DFT results

compound	symmetry	system	method	result
antiperovskite Ti$_3$InN	-	under uniaxial strain of +2.25% in the [110] direction, other dimensions fixed	vdW-DF-cx	lowest Γ-point phonon frequency excluding acoustic modes (imaginary reported as negative) 145.4 cm-1
barium germanate (BaGeO$_3$)	Amm2, orthorhombic	-	AM05	lowest Γ-point phonon frequency excluding acoustic modes (imaginary reported as negative) 93.00 cm-1
zinc-blende gallium arsenide	-	+1.5% isotropic strain within the (001) plane	Tersoff (force field)	lowest Γ-point phonon frequency excluding acoustic modes (imaginary reported as negative) 337.2 cm-1
CuTe$_2$Br	-	two-dimensional crystal, in the unit cell of CuTe$_2$Cl	PET-MAD-S 1.6 (machine-learned potential)	lowest Γ-point phonon frequency excluding acoustic modes (imaginary reported as negative) 44.76 cm-1
NiSi2	Fm-3m	+1.5% uniaxial strain along [001]	PET-MAD-S 1.6 (machine-learned potential)	lowest Γ-point phonon frequency excluding acoustic modes (imaginary reported as negative) 308.7 cm-1
sodium bifluoride (NaHF$_2$)	R$\bar{3}$m, rhombohedral	under uniaxial strain of -2.4% in the [0001] direction	MACE-MPA-0 (machine-learned potential)	lowest Γ-point phonon frequency excluding acoustic modes (imaginary reported as negative) 151.5 cm-1
Ga4Se3S	P3m1	-	SevenNet-l3i5+D3(BJ) (machine-learned potential)	lowest Γ-point phonon frequency excluding acoustic modes (imaginary reported as negative) 16.82 cm-1
SrAl$_2$ZrO$_6$	P4/mmm, tetragonal	-	MACE-MPA-0 (machine-learned potential)	lowest Γ-point phonon frequency excluding acoustic modes (imaginary reported as negative) -210.9 cm-1
ordered Ge$_{0.25}$Si$_{0.75}$	P3m1, trigonal	external pressure of 0.5 GPa	DFT-PBEsol	lowest Γ-point phonon frequency excluding acoustic modes (imaginary reported as negative) 78.40 cm-1
KMgAs	P4/nmm	-1.5% biaxial strain in the (100) plane	PET-OMAD-S (machine-learned potential)	lowest Γ-point phonon frequency excluding acoustic modes (imaginary reported as negative) 101.3 cm-1
SbInSe$_2$Te	R3m, rhombohedral	-	PET-OMAD-S+D3(BJ) (machine-learned potential)	lowest Γ-point phonon frequency excluding acoustic modes (imaginary reported as negative) 53.74 cm-1
ordered Hf$_{0.75}$Ti$_{0.25}$O$_2$	P$\bar{4}$3m, cubic	-	DFT-r2SCAN	lowest Γ-point phonon frequency excluding acoustic modes (imaginary reported as negative) 101.1 cm-1; mean clamped-ion dielectric constant 5.072; n$_∞$ (orientational average) 2.252; birefringence Δn (n$_e$ − n$_o$) 0.000